We ran GAM on Rb₄SSe (P4/mmm, No. 123) (-1% (001) biaxial strain) and found that its static relative permittivity is 6. When CaScCu₂Pb₂ (P-3m1, No. 164) (+1% (0001) biaxial strain) is calculated with r2SCAN+SOC, the DOS near EF (about ±0.2 eV) is 0.399 states/eV per atom and the direction-averaged in-plane stress σip (positive for tension) is 1.185 GPa. When HfTa₃CN₃ (Pm-3m, No. 221) is calculated with HSE06 (remark: without LO-TO splitting), the top zone-centre optical mode is 602 cm⁻¹. When TaTiGe (I4/mmm, No. 139) is calculated with r2SCAN, the mass density is 10.33 g cm⁻³, the mean nearest-neighbour distance is 2.642 Å, the lattice parameter a is 3.654 Å, the unit cell dimension c is 14.52 Å and the ⟨dNN⟩ (Ta site, 5-fold coordination) is 2.679 Å. When Na₂Rh (Fm-3m, No. 225) is calculated with r2SCAN+SOC, the DOS near EF (about ±0.2 eV) is 1.383 states/eV per atom, the largest on-site spin moment is 1.027 μ_B and the max. abs. orbital moment on a single atom is 0.235 μ_B. When Sc₂SbTe (P4/mmm, No. 123) is calculated with WC (remark: without LO-TO splitting), the top zone-centre optical mode is 214 cm⁻¹. We ran LDA on orthorhombic WB and found that its DOS near EF (about ±0.2 eV) is 0.394 states/eV per atom and its Fermi velocity averaged over the Fermi surface is 6.784 10⁵ m/s. When CaN₂Cl₂ (C2/m, No. 12) is calculated with vdW-DF3-opt2 (remark: doubtful), the directionally averaged hole effective mass (harmonic mean) is 4.159 m_e.